amorphous In-Ga oxide (In:Ga = 1:5), Ga atom (neighbours O at 1.85, 1.85, 1.87 and 1.87 Å; nearest metal Ga at 3.07 Å; 2.13 Å from the defect) at an O vacancy (charge +2; the missing O was bonded to 3 Ga; nearest metals Ga at 1.6 Å, Ga at 2.0 Å, Ga at 2.1 Å, In at 2.9 Å and Ga at 3.6 Å) by LAK ΔSCF on r²SCAN geometries (remark: not checked against measurements; a learned potential made the glass; without the cell's charged background, about 0.2 eV higher per unit of positive charge) → Ga 2p core-level shift (CLS) from the mean Ga binding energy in the pristine film 0.90 eV
beta-Ga$_2$O$_3$ in #12, Ti–O defect pair (Ti$_\text{Ga}$–O$_\text{i}$), charge +1, on the Ga site with 6 O at 1.94 to 2.07 Å and the O site with 3 Ga at 1.84 to 1.94 Å, atom: Ga with 5 O at 1.81 to 2.08 Å, 2.1 Å from the defect by PBEsol ΔSCF on r²SCAN geometries (remark: such values missed their lab check, which had only other elements) → Ga 2p XPS chemical shift vs. the equivalent site in the defect-free crystal 0.76 eV, Ga 2p binding energy minus its site-averaged value in the defect-free lattice 0.82 eV